SiH₂I₂* → SiH₂I* + I* on a RuSi(110) slab (CsCl type, Ru/Si-terminated) with a preadsorbed Cl coverage of 7.2 nm⁻², periodic surface cell of 0.97 square nanometres
functional: optB88-vdW//rev-vdW-DF2
remark: the same calculation in rev-vdW-DF2 missed its lab check on clean surfaces' barriers; the layer rearranges into a higher form than its reference, and a lower one may exist; an adsorbed state may be short-lived; the surface itself rearranges; only an estimate, as no saddle converged
reaction barrier measured from the adsorbed reactant: 0.39 eV

reaction Ir(EtCp)(cod)* → Ir(cyclo[CCH2CH2CHCHCH2CH2CH])(EtCp)* + H* on Ir(100), cod: 1,5-cyclooctadiene
functional: r2SCAN+rVV10//rev-vdW-DF2
remark: the same calculation in rev-vdW-DF2 missed its lab check
reaction barrier measured from the adsorbed reactant: 0.60 eV
Ea,app (from the gas-phase reactant): -1.63 eV

the reaction SiH4* → SiH3* + H* on Si-terminated tetragonal MoSi2(112) precovered with 6.5 Br per nm², 1.24 nm² cell
functional: RPBE//rev-vdW-DF2
remark: the surface itself rearranges; the layer has a lower arrangement that the search missed; the layer rearranges into a higher form than its reference, and a lower one may exist; the reactant is unbound in this method, so this means little
reaction barrier measured from the adsorbed reactant: 1.08 eV

conversion of adsorbed Rh(acac)3 into adsorbed Rh(CH₃C(O)CHC(CH₂)O)(acac)2 plus adsorbed H on Rh(111) covered beforehand with 3.2 C₂H₅ per nm², 1.57 nm² cell, acac: acetylacetonate
functional: r2SCAN+rVV10//rev-vdW-DF2
remark: the same calculation in rev-vdW-DF2 missed its lab check on clean surfaces' barriers; the slab's lower magnetic state isn't used
reaction barrier measured from the adsorbed reactant: 0.46 eV
transition-state energy relative to that on the clean surface, both referenced to the gas phase: 0.91 eV

reaction Ti(N(CH3)2)Cl2* → Ti(N(CH3)2)Cl* + Cl* on Si/Ti-terminated C54-TiSi2(131) (axes a < b < c)
functional: optB88-vdW//rev-vdW-DF2
remark: the same calculation in rev-vdW-DF2 missed its lab check
reaction barrier measured from the adsorbed reactant: 0.85 eV

HCO* → CO* + H* on Al/Cu-terminated η2-CuAl(001) (axes b < c < a)
functional: RPBE//rev-vdW-DF2
reaction barrier measured from the adsorbed reactant: 0.71 eV

dissociation of adsorbed Ru(dmpd)2 into adsorbed Ru(CH₃C(CH)CHC(CH₂)CH₃)(dmpd) and adsorbed H on Ru(0001) carrying 3.8 preadsorbed NH per nm², 1.59 nm² cell, dmpd: 2,4-dimethylpentadienyl
functional: RPBE//rev-vdW-DF2
remark: the reactant is unbound in this method, so this means little
reaction barrier measured from the adsorbed reactant: 0.38 eV

conversion of cyclo[C(CH)CHCHCHCH]* to cyclo[C(C)CHCHCHCH]* plus H* on the (210)-oriented, Si-terminated HfSi slab (axes b < c < a)
functional: optB88-vdW//rev-vdW-DF2
remark: the same calculation in rev-vdW-DF2 missed its lab check
reaction barrier measured from the adsorbed reactant: 0.83 eV

reaction cyclo[C(CH3)(NCH3)N(CH3)SiH2]* → SiH2C(CH3)(NCH3)2* on Ni/Si-terminated NiSi(010) (axes b < a < c)
functional: RPBE//rev-vdW-DF2
remark: a bond is so stretched that an adsorbate may be little more than its pieces; the barrier may be far too high, as the path may not begin at the reactant's lowest pose; only an estimate, as no saddle converged
reaction barrier measured from the adsorbed reactant: 0.19 eV

the reaction MoOCl4* → MoCl4* + O* on Si-terminated Mo3Si(110) precovered with 5.9 CH3 per nm², 1.35 nm² cell
functional: RPBE//rev-vdW-DF2
remark: the layer rearranges into a higher form than its reference, and a lower one may exist; the reactant is unbound in this method, so this means little
reaction barrier measured from the adsorbed reactant: 0.99 eV

dissociation of adsorbed CH₂ into adsorbed CH and H on Al(CH₃)-precovered Al/Ir-terminated IrAl(110) (5.9 Al(CH₃)/nm²), periodic surface cell of 1.02 square nanometres
functional: RPBE//rev-vdW-DF2
remark: the layer rearranges into a higher form than its reference, and a lower one may exist
reaction barrier measured from the adsorbed reactant: 0.92 eV
transition-state energy relative to that on the clean surface, both referenced to the gas phase: 1.21 eV

reaction Hf(HN(CH3)2)(NH2)(Cp)* → Hf(NH2)(Cp)* + HN(CH3)2* on Hf/N-terminated HfN(100)
functional: RPBE//rev-vdW-DF2
remark: the top lies below the separated reactants or products
reaction barrier measured from the adsorbed reactant: -0.09 eV